| formula | space group | theory | remark | ΔH$_{mix}$ relative to MnIr$_{5}$ (Cmmm) and ReIr$_{5}$ (Cmmm) [meV atom⁻¹] |
|---|---|---|---|---|
| MnReIr10 | C2/m | rev-vdW-DF2 | doubtful: it includes the strain energy of another functional's geometry | -4.663 |